Formula  Symmetry  Case  Method  Remark  Result
La2Pt4Al3Si  C222  -  DFT (PBEsol)  -  density of states within about 0.4 eV of the Fermi energy 0.580 states/eV per atom
IrIn6  P4/mmm  Ni substituting for Ir, 1 in 4  r2SCAN+rVV10  -  density of states within about 0.4 eV of the Fermi energy 0.442 states/eV per atom
CrPd₅Te  P4/mmm  neutral vacancy on the Te sublattice, 28 atoms per supercell  DFT (PBEsol)  not the ground state  density of states within about 0.4 eV of the Fermi energy 0.900 states/eV per atom; DOS spin polarization near EF 57.11 %; total magnetic moment per cell 12.12 Bohr magnetons; maximum atom-resolved spin moment 3.008 Bohr magnetons
Ni₈AgCu₃Sn₄  P4/mmm  -  r2SCAN+SOC  -  density of states within about 0.4 eV of the Fermi energy 0.540 states/eV per atom
Ge2SbSe3  P21/m  -  r2SCAN+rVV10  -  density of states within about 0.4 eV of the Fermi energy 0.199 states/eV per atom
Ta3NbV2C6  P4mm  neutral V vacancy (site 2 of 2), 48-atom cell  SCAN+rVV10  -  density of states within about 0.4 eV of the Fermi energy 0.362 states/eV per atom
Ni₆AuAg₃In₂  P3m1  neutral antisite Au on the In sublattice (13-fold site), 36 atoms per supercell  DFT (r2SCAN)  -  density of states within about 0.4 eV of the Fermi energy 1.023 states/eV per atom
Nb₆VPd  I4/mmm  -  DFT (PBEsol)  -  density of states within about 0.4 eV of the Fermi energy 1.020 states/eV per atom
Y₁₀In₃Te₃  P-62m  neutral antisite Te on the Y sublattice (next to 3 In, 2 Te and 10 Y), 32 atoms per supercell  BEEF-vdW  -  density of states within about 0.4 eV of the Fermi energy 0.889 states/eV per atom
Ni₂AuIn₂  P4/mbm  Pb substituting for In, 1/12 substitution  hybrid DFT (HSE06)  -  density of states within about 0.4 eV of the Fermi energy 0.325 states/eV per atom
Ti12ZnSn3  Im-3m  -  DFT (PBEsol)  -  density of states within about 0.4 eV of the Fermi energy 1.354 states/eV per atom; excess enthalpy over a mechanical mixture of Pm-3m Ti₃Sn and Pm-3m Ti₃Zn -2.537 meV per atom
MgIrO4  P21/c  neutral Mg-on-Ir antisite, 24-atom cell  DFT-LDA  -  density of states within about 0.4 eV of the Fermi energy 0.642 states/eV per atom